## Y6MoO12 (R-3), neutral O vacancy, site 18f at 0.04 0.18 0.89, O-rich
r2SCAN results
energy of formation: 4.58 eV